Simulation summary

## Cu₂Nb (P6/mmm)
HSE06 results
computed electronic band gap: 0.00 eV

## Al₂In₃PSb₄ (C2), (001) plane strained biaxially by +1.5%
HSE06 results
computed electronic band gap: 0.94 eV

## SiO₂ (P2₁2₁2₁)
r²SCAN results
computed electronic band gap: 6.33 eV
experiment: SiO2 (α-quartz, P3121): band gap 8.9 eV

## WNbTa₆C₄N₄ (Fmm2), uniaxial strain ε = +1% along [010]
HSE06 results
computed electronic band gap: 0.00 eV

## AlTlCu₂Se₄ (C2)
PBEsol results
computed electronic band gap: 0.00 eV

## Al₄TeSeS₂ (P1)
HSE06+D3 results
computed electronic band gap: 2.06 eV

## Ba₂Ge₂AsP₃ (C2), uniaxial strain ε = -0.8% along [001]
HSE06 results
computed electronic band gap: 1.07 eV

## PdSe₆Br₂ (P1̄)
HSE06 results
computed electronic band gap: 1.50 eV

## Ti₂Ge₃ (C2/m)
r²SCAN results
computed electronic band gap: 0.00 eV

## cinnabar-type CdTe, shear strain of +4.5% between the [112̄0] and [11̄00] directions
B3PW91 results
remark: doubtful
computed electronic band gap: 1.23 eV
experiment: unstrained CdTe (phase not stated): band gap 1.44 eV (298 K, one of two polymorphs)

## CS₂ (Pa3̄), (001) plane strained biaxially by +0.8%
SOGGA11-X results
computed electronic band gap: 6.10 eV

## N2O (Pnma), at 2 GPa
DD-RSH-CAM results
computed electronic band gap: 10.66 eV